MgCdPb₂P₄ (magnesium cadmium lead phosphide) [I4̄] | r²SCAN | ΔHf -0.11 eV per atom
intermetallic MgZr₃ [P6̄m2] | PET-OMat-S (machine-learned potential) | ΔHf 0.04 eV per atom
SrCu₂Te₂ (strontium copper telluride) [P3̄m1] | r²SCAN | ΔHf -0.78 eV per atom
Hg₄MgSe₂Te₃ [R3m] | GAM | ΔHf -0.12 eV per atom